Calculated properties

| compound | symmetry | case | theory | remark | energy of formation [eV] |
|---|---|---|---|---|---|
| Mg₂Cu₃Zn | P6₃/mmc | neutral magnesium-on-zinc antisite, 36-atom supercell, elemental reference states | PET-MAD-S 1.6 (machine-learned potential) | - | 0.7 |
| Na₂ZrF₆ | P3̄1m | neutral zirconium-on-sodium antisite, 27-atom supercell, elemental reference states | DFT (r2SCAN) | - | 4.6 |
| VWIr₂ | P4/mmm | neutral iridium-on-vanadium antisite, 32-atom supercell, elemental reference states | rMS-RPBEl | doubtful: it includes the strain energy of another functional's geometry | 0.4 |
| Fe₃Pt₄PdNi₄ | Pm | neutral nickel vacancy (next to 4 Fe, 4 Ni, 2 Pd and 2 Pt), 24-atom supercell, elemental reference states | MACE-MPA-0 (machine-learned potential) | - | 1.5 |
| SrMnSn | P4/nmm | neutral tin self-interstitial, 24-atom supercell, elemental reference states | optPBE-vdW | doubtful: it includes the strain energy of another functional's geometry | 1.6 |
| GaAl3P2As2 | Amm2 | neutral P-on-Ga antisite, 32-atom cell, from the pure elements | hybrid DFT (HSE06) | doubtful: it includes the strain energy of another functional's geometry | 3.1 |
| KNa₂P | Pmmn | neutral helium interstitial, 32-atom supercell, elemental reference states | hybrid DFT (HSE06) | doubtful: it includes the strain energy of another functional's geometry | 0.3 |
| Ga₆AlBAs₈ | Pm | neutral arsenic-on-aluminum antisite, 64-atom supercell, elemental reference states | DFT-PBEsol | doubtful | 2.3 |
| La₂AgAl₇ | P4̄m2 | neutral lanthanum self-interstitial, 30-atom supercell, elemental reference states | DFT-PBEsol | - | 3.5 |
| CsRb₂Au₃As₂ | R3̄m | neutral cesium vacancy, 32-atom supercell, elemental reference states | LAK | doubtful: it includes the strain energy of another functional's geometry | 2.0 |
| Zr₂MoGe₆ | C222 | neutral molybdenum-on-zirconium antisite, 36-atom supercell, elemental reference states | SCAN | doubtful: it includes the strain energy of another functional's geometry | 1.7 |
| ZrAg₂In | P4mm | neutral silver-on-indium antisite, 32-atom supercell, elemental reference states | hybrid DFT (HSE06) | doubtful: it includes the strain energy of another functional's geometry | 0.5 |
| Zr₆RhSb₂ | P31m | neutral antimony vacancy, 27-atom supercell, elemental reference states | PET-OMat-S (machine-learned potential) | - | 3.9 |
| Pd6AuCu2Sn3 | Pmmm | neutral Cu-on-Sn antisite (next to 2 Au, 2 Cu and 8 Pd), 24-atom cell, from the pure elements | DFT-PBEsol | - | 0.7 |
| TiCo₆Si₅ | P2/m | neutral silicon vacancy (8-fold site), 48-atom supercell, elemental reference states | DFT (r2SCAN) | doubtful: it relaxed to a cell whose proportions differ from the given one's by over 8% | -0.1 |
| BaSrNCl | R3m | neutral barium vacancy, 28-atom supercell, elemental reference states | hybrid DFT (HSE06) | - | 3.8 |